Q: What does HSE06 give for PrCrO4Cl (C2/m) (remark: 4f levels left out)?
A: The computed band gap is 2.77 eV.

Task: estimate the r²SCAN shifted to the HSE06 gap result for Sr3WO6 (tristrontium tungstate) (R-3).
Answer: refractive index at 589 nm (across c) 1.98 and refractive index at 589 nm (along c) 1.95

Task: estimate the r²SCAN shifted to the HSE06 gap result for Cs2Cu3F8 (C2/m).
Answer: refractive index at long wavelengths 1.48, electronic permittivity 2.19, refractive index at 589 nm 1.49, birefringence at long wavelengths 0.052, birefringence at 589 nm 0.057 and Abbe number 62

Task: estimate the r²SCAN result for EuRhSi3 (I4mm).
Answer: states at the Fermi level 0.44 per eV per atom

Task: estimate the r²SCAN+rVV10 shifted to the HSE06 gap result for C6H18Cl4MnN2 (P2_1/c).
Answer: refractive index at 589 nm (at 19° from a) 1.58, refractive index at 589 nm (at 16° from c) 1.60 and refractive index at 589 nm (along b) 1.61

Q: What does HSE06 give for OsOBrCl (Imm2)?
A: The computed band gap is 1.83 eV.

Task: estimate the r²SCAN+rVV10 result for InAlI4 (P21/m).
Answer: nearest neighbours (Al–I) 2.54 Å and nearest neighbours (In–I) 3.40 Å

Q: What does r²SCAN give for La2Ni7Al3 (P2/m)?
A: The field gradient Vzz (La) is 11.0 ×10²¹ V/m², the field gradient's asymmetry (La) is 0.20, the quadrupole coupling size (La) is 54.6 MHz and the highest NQR line (La) is 11.7 MHz.